{"compound": "clean Pt(111) single-crystal surface", "system": "ordered monolayer of the thiol C11H24OS (R-SH → RS* + ½ H2, R = 11-hydroxyundecyl)", "method": "rev-vdW-DF2", "remark": "not checked against measurements; a small difference, which magnifies errors", "reaction energy per added molecule (on going from 3.75 to 4.28 per nm², negative if favourable) [eV]": -2.2, "reaction energy per added molecule (on going from 4.28 to 5.00 per nm², negative if favourable) [eV]": -1.3}
{"compound": "pristine (110) surface of rutile SnO₂", "system": "ordered monolayer of the phosphonic acid C12H11O3P (R-PO(OH)2 → RPO3H* + H*, R = biphenyl-4-yl, H* on a surface anion)", "method": "rev-vdW-DF2", "remark": "not checked against measurements; sensitive to the slab's thickness; a small difference, which magnifies errors; at one density or more, a proton has passed between the heads, so the equation gives their average form; at one density or more, protons moved, so the layer isn't quite the equation's product", "reaction energy per added molecule (on going from 2.33 to 3.11 per nm², negative if favourable) [eV]": -2.7}
{"compound": "bare Ag(111)", "system": "ordered monolayer of the thiol C7H8S (R-SH → RS* + ½ H2, R = benzyl)", "method": "rev-vdW-DF2", "remark": "not checked against measurements; without the metal adatoms that real thiolates bind; a small difference, which magnifies errors", "reaction energy per added molecule (on going from 3.47 to 3.97 per nm², negative if favourable) [eV]": -1.6, "reaction energy per added molecule (on going from 3.97 to 4.63 per nm², negative if favourable) [eV]": -1.6}
{"compound": "unfunctionalized RuAl(110)", "system": "ordered monolayer of the thiol C6H5F9S (R-SH → RS* + ½ H2, R = 1H,1H,2H,2H-perfluorohexyl)", "method": "optB88-vdW on rev-vdW-DF2 geometries", "remark": "not checked against measurements; r2SCAN+rVV10's magnetism here may be an artefact; a small difference, which magnifies errors", "reaction energy per added molecule (on going from 2.28 to 2.66 per nm², negative if favourable) [eV]": -3.4, "reaction energy per added molecule (on going from 2.66 to 3.19 per nm², negative if favourable) [eV]": -3.1}
{"compound": "unfunctionalized NiAl(110)", "system": "ordered monolayer of the carboxylic acid C8H8O2 (R-COOH → RCOO* + ½ H2, R = benzyl)", "method": "rev-vdW-DF2", "remark": "not checked against measurements; a small difference, which magnifies errors", "reaction energy per added molecule (on going from 3.46 to 4.33 per nm², negative if favourable) [eV]": -1.6}
{"compound": "pristine (110) surface of rutile TiO₂", "system": "ordered monolayer of the thiol C11H22S (R-SH → RS* + H*, R = undec-10-enyl, H* on a surface anion)", "method": "BEEF-vdW on rev-vdW-DF2 geometries", "remark": "not checked against measurements; sensitive to the slab's thickness; a small difference, which magnifies errors; at one density or more, not every molecule is bonded to the surface; at one density or more, protons moved, so the layer isn't quite the equation's product", "reaction energy per added molecule (on going from 3.49 to 5.23 per nm², negative if favourable) [eV]": -0.4}
{"compound": "pristine (110) surface of rutile GeO₂", "system": "ordered monolayer of the phosphonic acid C8H19O3P (R-PO(OH)2 → RPO3H* + H*, R = octyl, H* on a surface anion)", "method": "rev-vdW-DF2", "remark": "not checked against measurements; sensitive to the slab's thickness; a small difference, which magnifies errors; at one density or more, not every molecule is bonded to the surface; at one density or more, a proton has passed between the heads, so the equation gives their average form", "reaction energy per added molecule (on going from 3.74 to 4.20 per nm², negative if favourable) [eV]": -1.9}
{"compound": "bare Ta(110)", "system": "ordered monolayer of the thiol C12H23F3S (R-SH → RS* + ½ H2, R = 12,12,12-trifluorododecyl)", "method": "rev-vdW-DF2", "remark": "not checked against measurements; a small difference, which magnifies errors", "reaction energy per added molecule (on going from 3.26 to 3.72 per nm², negative if favourable) [eV]": -2.8, "reaction energy per added molecule (on going from 3.72 to 4.35 per nm², negative if favourable) [eV]": -3.4}
{"compound": "bare w-ZnO(101̄0)", "system": "ordered monolayer of the thiol C11H22S (R-SH → RS* + H*, R = undec-10-enyl, H* on a surface anion)", "method": "rev-vdW-DF2", "remark": "not checked against measurements; a small difference, which magnifies errors", "reaction energy per added molecule (on going from 2.98 to 3.98 per nm², negative if favourable) [eV]": -2.4, "reaction energy per added molecule (on going from 3.98 to 4.47 per nm², negative if favourable) [eV]": -1.9}
{"compound": "unfunctionalized AlN(101̄0)", "system": "ordered monolayer of the phosphonic acid C4H11O3P (R-PO(OH)2 → RPO3H* + H*, R = butyl, H* on a surface anion)", "method": "r²SCAN+rVV10 on rev-vdW-DF2 geometries", "remark": "not checked against measurements; a small difference, which magnifies errors; at one density or more, protons moved, so the layer isn't quite the equation's product", "reaction energy per added molecule (on going from 2.59 to 3.24 per nm², negative if favourable) [eV]": -7.4}
{"compound": "bare m-HfO₂(001) surface", "system": "ordered monolayer of the phosphonic acid C6H6F9O3P (R-PO(OH)2 → RPO3H* + H*, R = 1H,1H,2H,2H-perfluorohexyl, H* on a surface anion)", "method": "r²SCAN+rVV10 on rev-vdW-DF2 geometries", "remark": "not checked against measurements; the surface may rebuild to a lower form; a small difference, which magnifies errors; at one density or more, protons moved, so the layer isn't quite the equation's product; at one density or more, includes a rearrangement of the surface", "reaction energy per added molecule (on going from 1.90 to 2.53 per nm², negative if favourable) [eV]": -3.2, "reaction energy per added molecule (on going from 2.53 to 3.79 per nm², negative if favourable) [eV]": -3.5}
{"compound": "clean alpha-Al₂O₃ (0001)", "system": "ordered monolayer of the phosphonic acid C7H9O3P (R-PO(OH)2 → RPO3H* + H*, R = benzyl, H* on a surface anion)", "method": "r²SCAN+rVV10 on rev-vdW-DF2 geometries", "remark": "not checked against measurements; a small difference, which magnifies errors; at one density or more, protons moved, so the layer isn't quite the equation's product; at one density or more, includes a rearrangement of the surface", "reaction energy per added molecule (on going from 2.56 to 3.41 per nm², negative if favourable) [eV]": -2.0}
{"compound": "unfunctionalized ZrN(100)", "system": "ordered monolayer of the thiol C4H10S (R-SH → RS* + ½ H2, R = butyl)", "method": "optB88-vdW on rev-vdW-DF2 geometries", "remark": "not checked against measurements; a small difference, which magnifies errors", "reaction energy per added molecule (on going from 3.18 to 3.82 per nm², negative if favourable) [eV]": -2.4, "reaction energy per added molecule (on going from 3.82 to 4.77 per nm², negative if favourable) [eV]": -2.4}
{"compound": "clean Ir(111) single-crystal surface", "system": "ordered monolayer of the phosphonic acid C11H23O3P (R-PO(OH)2 → RPO3H* + ½ H2, R = undec-10-enyl)", "method": "r²SCAN+rVV10 on rev-vdW-DF2 geometries", "remark": "not checked against measurements; a thicker slab probably binds a little more strongly; a small difference, which magnifies errors", "reaction energy per added molecule (on going from 3.93 to 4.49 per nm², negative if favourable) [eV]": -2.6, "reaction energy per added molecule (on going from 4.49 to 5.24 per nm², negative if favourable) [eV]": -1.8}
{"compound": "clean Re(0001) single-crystal surface", "system": "ordered monolayer of the carboxylic acid C11H5F17O2 (R-COOH → RCOO* + ½ H2, R = 1H,1H,2H,2H-perfluorodecyl)", "method": "r²SCAN+rVV10 on rev-vdW-DF2 geometries", "remark": "not checked against measurements; a small difference, which magnifies errors", "reaction energy per added molecule (on going from 2.54 to 3.05 per nm², negative if favourable) [eV]": -3.0, "reaction energy per added molecule (on going from 3.05 to 3.81 per nm², negative if favourable) [eV]": -2.6}
{"compound": "bare m-ZrO₂(1̄11) surface", "system": "ordered monolayer of the phosphonic acid C6H2F5O3P (R-PO(OH)2 → RPO3H* + H*, R = pentafluorophenyl, H* on a surface anion)", "method": "BEEF-vdW on rev-vdW-DF2 geometries", "remark": "not checked against measurements; a small difference, which magnifies errors; at one density or more, protons moved, so the layer isn't quite the equation's product", "reaction energy per added molecule (on going from 2.25 to 3.38 per nm², negative if favourable) [eV]": -2.2}
{"compound": "unfunctionalized GaN(101̄0)", "system": "ordered monolayer of the thiol C6H6S (R-SH → RS* + H*, R = phenyl, H* on a surface anion)", "method": "rev-vdW-DF2", "remark": "not checked against measurements; a small difference, which magnifies errors", "reaction energy per added molecule (on going from 2.43 to 3.04 per nm², negative if favourable) [eV]": -2.2, "reaction energy per added molecule (on going from 3.04 to 4.06 per nm², negative if favourable) [eV]": -2.8}
{"compound": "(0001) plane of low quartz (α-SiO₂) with a silanol number of 9.7 OH/nm² (all geminal)", "system": "ordered monolayer of the aminosilane C10H16F9NSi (O-H* + R-SiMe2(NMe2) → O-SiMe2R* + HNMe2, R = 1H,1H,2H,2H-perfluorohexyl)", "method": "rev-vdW-DF2", "remark": "not checked against measurements; a small difference, which magnifies errors", "reaction energy per added molecule (on going from 1.95 to 2.44 per nm², negative if favourable) [eV]": -0.7, "reaction energy per added molecule (on going from 2.44 to 3.25 per nm², negative if favourable) [eV]": 1.5}
{"compound": "bare tetragonal SrTiO3(001), SrO-ended", "system": "ordered monolayer of the amine C12H27N (R-NH2 → RNH2*, R = dodecyl)", "method": "optB88-vdW on rev-vdW-DF2 geometries", "remark": "not checked against measurements; a small difference, which magnifies errors", "reaction energy per added molecule (on going from 3.30 to 4.95 per nm², negative if favourable) [eV]": -2.2}
{"compound": "bare RuO2(110)", "system": "ordered monolayer of the sulfonic acid C8H18O3S (R-SO3H → RSO3* + H*, R = octyl, H* on a surface anion)", "method": "optB88-vdW on rev-vdW-DF2 geometries", "remark": "not checked against measurements; r2SCAN+rVV10's magnetism here may be an artefact; a small difference, which magnifies errors; at one density or more, without spin, though the layer may be magnetic", "reaction energy per added molecule (on going from 2.55 to 3.40 per nm², negative if favourable) [eV]": -2.0}
{"compound": "clean Nb(110) single-crystal surface", "system": "ordered monolayer of the carboxylic acid C13H26O2 (R-COOH → RCOO* + ½ H2, R = dodecyl)", "method": "r²SCAN+rVV10 on rev-vdW-DF2 geometries", "remark": "not checked against measurements; a small difference, which magnifies errors; at one density or more, a carboxylate has bent over, and binds through its carbon too", "reaction energy per added molecule (on going from 3.72 to 4.34 per nm², negative if favourable) [eV]": -3.5, "reaction energy per added molecule (on going from 4.34 to 5.21 per nm², negative if favourable) [eV]": -3.2}